DFT results

We ran r2SCAN meta-GGA on the (0001) facet of hcp indium (slab thickness = 13.2 Å) and found that its workfunction is 3.9 eV. Experimentally, In (I4/mmm) has a work function of 4.09 eV (polycrystal, photoelectric effect).